First-principles data

Crystal; Symmetry; Case; Method; Remark; Result
orthorhombic MoWCo4Ni2; Cmmm, orthorhombic; biaxial ε_∥ = -2.4%, (010) plane; r2SCAN+rVV10; -; "electronic density of states near the Fermi level (within about 0.2 eV) 1.051 states/eV per atom; ΔE vs. the undeformed cell 17.03 meV atom⁻¹; half-trace of the in-plane stress tensor (compression negative) -10.67 GPa"
hexagonal TiWAlC; P-6m2, hexagonal; uniaxial strain ε = -0.5% along [1-100]; DFT-r2SCAN; -; "electronic density of states near the Fermi level (within about 0.2 eV) 0.552 states/eV per atom; ΔE vs. the undeformed cell 0.306 meV atom⁻¹; uniaxial stress (+ tensile, − compressive) -1.464 GPa"
tetragonal InMn2Rh3; P4/mmm, tetragonal; uniaxial strain ε = +1.6% along [001]; BLYP; -; "electronic density of states near the Fermi level (within about 0.2 eV) 0.645 states/eV per atom; spin polarization around the Fermi energy 71.17 %; highest spin magnetic moment among all atomic sites 3.409 μB"
WMoTe4; -; sheet; DFT-r2SCAN; -; electronic density of states near the Fermi level (within about 0.2 eV) 0.121 states/eV per atom
tetragonal LaCoAl6; P4/mmm, tetragonal; in the LaCoGa6 lattice; HSE03; -; "electronic density of states near the Fermi level (within about 0.2 eV) 0.342 states/eV per atom; G_H 58.87 GPa; Young's modulus (Voigt–Reuss–Hill average) 147.6 GPa; elastic tensor component C11 178.5 GPa; elastic tensor component C12 44.98 GPa; elastic tensor component C13 64.14 GPa"
Sr2PtLi; R3m; -; DFT-HSE06; -; electronic density of states near the Fermi level (within about 0.2 eV) 0.562 states/eV per atom
monoclinic Cu2Te2Se; C2/m, monoclinic; -; AM05; -; electronic density of states near the Fermi level (within about 0.2 eV) 0.536 states/eV per atom
cubic FeIr3; Pm-3m, cubic; in the UIr3 lattice; DFT-r2SCAN; -; "electronic density of states near the Fermi level (within about 0.2 eV) 1.024 states/eV per atom; average Fermi velocity 3.558 10⁵ m/s; spin polarization around the Fermi energy 0.75 %; G_H 81.11 GPa; Young's modulus (Voigt–Reuss–Hill average) 198.3 GPa; elastic tensor component C11 195.8 GPa"
orthorhombic RuPt4NiSi4; Amm2, orthorhombic; in the RuPt4NiGe4 lattice; DFT-r2SCAN; -; "electronic density of states near the Fermi level (within about 0.2 eV) 0.498 states/eV per atom; G_H 54.00 GPa; Young's modulus (Voigt–Reuss–Hill average) 143.9 GPa; polycrystalline Poisson's ratio ν (Hill average) 0.333; speed of sound (longitudinal, polycrystalline) 4.362 km s⁻¹; transverse elastic wave velocity in the polycrystal 2.184 km s⁻¹"
CrV2NbN4; I-4m2; -; DFT-PBEsol; doubtful; "electronic density of states near the Fermi level (within about 0.2 eV) 0.705 states/eV per atom; spin polarization around the Fermi energy -12.98 %; highest spin magnetic moment among all atomic sites 2.132 μB"
tetragonal PtInPb; P4/nmm, tetragonal; -; LAK; -; electronic density of states near the Fermi level (within about 0.2 eV) 0.334 states/eV per atom
rhombohedral FeCo4Ni2; R3m, rhombohedral; -; DFT-r2SCAN; -; "electronic density of states near the Fermi level (within about 0.2 eV) 0.854 states/eV per atom; spin polarization around the Fermi energy -69.80 %; highest spin magnetic moment among all atomic sites 2.685 μB"
HgPd2Ag; Fm-3m; -; rSCAN; -; "electronic density of states near the Fermi level (within about 0.2 eV) 0.258 states/eV per atom; average Fermi velocity 8.327 10⁵ m/s"
tetragonal Cu4Si; I4/m, tetragonal; -; DFT-PBEsol; -; "electronic density of states near the Fermi level (within about 0.2 eV) 0.258 states/eV per atom; G_H 55.45 GPa; Young's modulus (Voigt–Reuss–Hill average) 149.9 GPa; elastic tensor component C11 234.4 GPa; elastic tensor component C12 137.7 GPa; elastic tensor component C13 140.7 GPa"
Ti4TaC5; I4/m; -; r2SCAN+SOC; -; electronic density of states near the Fermi level (within about 0.2 eV) 0.200 states/eV per atom
cubic MgLa3O; Pm-3m, cubic; uniaxial strain ε = +1% along [001]; DFT-PBEsol; -; "electronic density of states near the Fermi level (within about 0.2 eV) 0.773 states/eV per atom; ΔE vs. the undeformed cell 0.653 meV atom⁻¹; uniaxial stress (+ tensile, − compressive) 0.857 GPa"
orthorhombic HfTa3Zr4; Cmmm, orthorhombic; -; SCAN; -; electronic density of states near the Fermi level (within about 0.2 eV) 1.455 states/eV per atom
Hg2PbSiAs4; I-42m; -; DFT-PBEsol; -; electronic density of states near the Fermi level (within about 0.2 eV) 0.226 states/eV per atom
rhombohedral Hf2TaSe6; R-3, rhombohedral; biaxially strained by +1.6% in the (0001) plane, cell otherwise fixed; HSE06+D3(BJ); -; electronic density of states near the Fermi level (within about 0.2 eV) 0.341 states/eV per atom
IrPd2; I4/mmm; -; vdW-DF; -; "electronic density of states near the Fermi level (within about 0.2 eV) 1.808 states/eV per atom; average Fermi velocity 3.127 10⁵ m/s"
monoclinic Ti2Rh2ZnGa; C2/m, monoclinic; -; DFT-PBEsol; -; electronic density of states near the Fermi level (within about 0.2 eV) 0.602 states/eV per atom
trigonal Zr2TiS2Se4; P3m1, trigonal; biaxial ε_∥ = -2%, (0001) plane; r2SCAN+D3(BJ)-ATM; -; "electronic density of states near the Fermi level (within about 0.2 eV) 0.111 states/eV per atom; ΔE vs. the undeformed cell 9.016 meV atom⁻¹; half-trace of the in-plane stress tensor (compression negative) -3.006 GPa"
orthorhombic MnFe3Co3Pt; Pmm2, orthorhombic; biaxial ε_∥ = +0.8%, (010) plane; DFT-r2SCAN; -; "electronic density of states near the Fermi level (within about 0.2 eV) 0.564 states/eV per atom; spin polarization around the Fermi energy -52.70 %; highest spin magnetic moment among all atomic sites 3.450 μB; ΔE vs. the undeformed cell 1.955 meV atom⁻¹; half-trace of the in-plane stress tensor (compression negative) 3.010 GPa"
trigonal LuCu2As2; P-3m1, trigonal; -; DFT-HSE06; -; electronic density of states near the Fermi level (within about 0.2 eV) 0.324 states/eV per atom